crystal & symmetry & method & average nearest-neighbor distance at the 6-coordinate Cd site [Å] \\
\hline
Cd3SiGe2N6 & C2/m & DFT (r2SCAN) & 2.439 \\
Sr2CdTeO6 & C2/m & DFT-PBEsol & 2.253 \\
Cd6SSe5 & C2/m & DFT-PBE & 2.855 \\
Cd4SSeTe2 & C2/m & DFT (LDA) & 2.862 \\